DFT-r2SCAN predicts that In at the Σ5 (310)[001] symmetric tilt grain boundary in fcc Rh (most stable site, one solute atom per 0.91 nm²) has a smallest In-Rh spacing around the In solute of 2.72 Å, a Bader charge on the In solute atom of 0.82 e and a volume of the Voronoi polyhedron around the In solute of 17.1 Å^3.